{"compound": "gaseous Hf(NMe2)3(OMe)⁺", "system": "doublet, cation of: tris(dimethylamido)(methoxo)hafnium", "method": "ωB97X-D3(BJ)", "largest N-Hf-O angle [degrees]": 118}